DFT results

Q: What does r2SCAN+rVV10 give for a single V adatom on clean MgO(100) (remark: functionals disagree on its spin)?
A: The distance to the closest O atom at the energetically most favorable site is 1.99 Å, the Δz from the clean surface's topmost atom, at the most stable binding site is 2.16 Å, the Bader charge q in the most favorable site is 0.03 e and the adatom local spin magnetic moment, magnitude, by Hirshfeld analysis at the energetically most favourable site is 2.90 μB.

Q: What does r2SCAN+rVV10 give for a single In adatom on Si(100)-(2×1), with one OH and one H on each dimer, and every OH on the same side of the row (remark: may depend on the cell and k-mesh)?
A: The distance to the closest O atom at the energetically most favorable site is 2.55 Å, the Δz from the clean surface's topmost atom, at the most stable binding site is -0.57 Å and the adatom local spin magnetic moment, magnitude, by Hirshfeld analysis at the energetically most favourable site is 0.00 μB.

Q: What does r2SCAN+rVV10 give for an individual Al adatom on a bare (-111)-oriented monoclinic HfO2 substrate?
A: The distance to the closest O atom at the energetically most favorable site is 1.91 Å, the Δz from the clean surface's topmost atom, at the most stable binding site is 0.82 Å, the Bader charge q in the most favorable site is 0.88 e and the adatom local spin magnetic moment, magnitude, by Hirshfeld analysis at the energetically most favourable site is 0.52 μB.